First-principles data

- gaseous ScCl3(AsH3), name: (arsine)trichloroscandium: ωB97X-D3(BJ) Sc-Cl distance (center to ligand) 2.289 Å, Sc-As distance 2.742 Å, smallest As-Sc-Cl angle 94 degrees, largest As-Sc-Cl angle 95 degrees, smallest Cl-Sc-Cl angle 119 degrees, largest Cl-Sc-Cl angle 120 degrees